## rhombohedral HfAs2Se2 (R-3m)
hybrid DFT (HSE06) results
computed direct band gap: 1.17 eV

## tetragonal LiIn2AsSe2 (I-4m2)
hybrid DFT (HSE06) results
computed direct band gap: 1.42 eV

## tetragonal AgCuHgSiTe4 (I-4)
hybrid DFT (HSE06) results
computed energy gap: 0.67 eV

## tetragonal ThMnSbN (P4/nmm)
DFT (r2SCAN) results
formation energy from the elements: -1.26 eV per atom

## monoclinic Cu2ZnSiTeSe3 (Cm)
hybrid DFT (HSE06) results
computed direct band gap: 1.34 eV

## hexagonal HfNiSi (P6_3/mmc), spin-paired calculation
DFT (r2SCAN) results
formation energy from the elements: -0.79 eV per atom

## Co4Fe8Te3Se9 (Pm), gap: HSE06, wavelength: 193, period: 100, width: 30, height: 150
Meep, on r2SCAN with the gap of HSE06 results
ER of the wire-grid polarizer (WGP) at 193 nm: 41.8 dB
193 nm transmittance as a wire-grid polarizer: 29 %

## rhombohedral Ca7Ti6Nb2O24 (R32)
hybrid DFT (HSE06) results
computed energy gap: 3.82 eV